Calculated properties

amorphous Al₂O₃ with 7.2×10¹⁴ OH/cm², reaction nPrCOOH → C4H7O2* + H* (by O-H scission; nPrCOOH = butanoic acid), supercell area of 1.11 nm²
functional: ωB97M-V//r²SCAN+rVV10
remark: r2SCAN+rVV10 missed its lab check on barriers; one patch of a glass that a learned potential made; the slab has a lower form
activation barrier relative to the adsorbed state: 0.35 eV
apparent barrier (transition state vs. separated reactants): -1.13 eV

pristine RuAl (110) facet, surface Ru atom (bonded to 6 Al and 4 Ru, and to Cl of the adsorbate; 0.1 Å above the adsorbate-free surface's top heavy atom; one of 4 alike) beside reacted Cl2 (split into 2 × Cl (on Al and Ru)), adsorbed at a surface density of 1.00 × 10¹⁴ per cm²
functional: r²SCAN+rVV10
remark: other products may be lower
Ru-Al bond length (min): 2.52 Å
Ru-Al bond length (max): 2.72 Å
Ru-Ru bond length (min): 2.94 Å
maximum bond distance r_max(Ru–Ru): 3.04 Å
Ru–Cl bond length to the adsorbate: 2.46 Å

O-vacancy defect near the interface of an amorphous SiO₂ film on amorphous InGaZnO₄, within a-SiO₂, 5.6 Å beyond interface 2, first shell of 2 Si
functional: HISS
remark: one site in one model; not converged with the cell's size; the same calculation in HSE06 missed its lab check
E(+2/0) − EV, with EV of amorphous InGaZnO₄: 2.97 eV

4H polytype of TbScO₃, cell relaxed at zero pressure
functional: r²SCAN+rVV10
remark: not checked against measurements; the 4H hexagonal cell's phonons weren't tested
relative phase energy E − E(perovskite): 556.8 meV per formula unit

antipolar orthorhombic (Pbca) Hf0.5Zr0.5O2 with La on 6.25% of the cation sites and compensating vacancies on 1.56% of the O sites, clamped to the polar phase's (111) plane at +3% biaxial strain, in its own lowest orientation, one quasi-random Hf15Zr15La2O63 cell
functional: r²SCAN+rVV10
remark: not checked against measurements
total energy difference with respect to the Pca2_1 ferroelectric film: -11.9 meV per formula unit

gaseous SiH3(dmae)⁺, doublet, rearranged, cation of: (2-dimethylaminoethoxy)silane
functional: ωB97X-D3(BJ)
Hirshfeld partial charge on silicon: 0.34 e
Hirshfeld spin on Si: 0.78

copper (space group Fm-3m, #225), freestanding 0.41-nm-thick (111)-oriented thin film, 2-layer slab
functional: r2SCAN
remark: this method missed its lab check on elements' work functions
work function Φ: 4.78 eV

fluorinated silicate glass (SiOF) containing 7 at.% F (Si₃₆F₈O₆₈ cell), one Ar atom, transition-state structure in the ring of 8 Si and 8 O forming one cell's limiting constriction, whose centre lies 2.44 Å from the nearest atom of the undistorted network, shortest contact 2.76 Å from guest Ar to host O
functional: r²SCAN+rVV10
remark: the glass is a bond-switching model
rigid-host harmonic ω_max of the guest: 210 1/cm
ω_harm of the guest (2nd highest mode, fixed host): 100 1/cm

an O vacancy near the interface of amorphous HfO2 on amorphous InGa3Zn2O8, 0.7 Å into the amorphous InGa3Zn2O8 from interface 2
functional: HISS
remark: one site in one model; a metastable level in HSE06; the glass itself may hold the carrier; the same calculation in HSE06 missed its lab check
E(+1/0) − EV, with EV of amorphous InGa₃Zn₂O₈: 3.18 eV

interstitial O₂ molecule in amorphous In-Ga-Zn oxide (In:Ga:Zn = 2:1:2), n-type limit with EF at the CBM, vs. O₂ gas
functional: DD-PBE0
remark: a learned potential made the glass; not checked against measurements, and a related check on crystals missed; without dispersion
standard deviation of the energy of formation at charge 0 across sites neighbouring voids: 0.43 eV
standard deviation of the energy of formation at charge -1 across sites neighbouring voids: 0.36 eV
standard deviation of the energy of formation at charge -2 across sites neighbouring voids: 0.32 eV

gas-phase reaction ZnMeBr → ZnBr + Me
functional: a collision-limit estimate on ωB97M-V//PBE0-D3(BJ)
remark: not checked against measurements
upper bound on log10(k∞/s⁻¹) at 200 °C: -16.4
upper bound on log10(k∞/s⁻¹) at 300 °C: -10.4
upper bound on log10(k∞/s⁻¹) at 400 °C: -6.2

OH-covered bixbyite-type In₂O₃(111) with 3.4 nm⁻² bridge-bonded OH, after one-for-one Cl-for-OH exchange of 2.3 OH nm⁻², reaction OH(surface) + 1/2 Cl2(g) → Cl(surface) + 1/2 O2(g) + 1/2 H2(g), cell area 1.78 nm²
functional: r²SCAN+rVV10
remark: not checked against measurements
mean reaction energy between zero coverage and this coverage: 0.63 eV